First-principles data

Y4BS3 [Cmmm] / PET-OMat-S (machine-learned potential) / G_VRH: 57.57 GPa / Young's modulus E in the Hill approximation: 141.0 GPa / maximum zone-centre phonon frequency ω_max of the modelled cell: 440.5 cm^-1 / Poisson's ratio (Hill): 0.224 / longitudinal wave speed c_L in a polycrystal: 5.936 km s⁻¹ / aggregate shear-wave velocity V_S: 3.539 km s⁻¹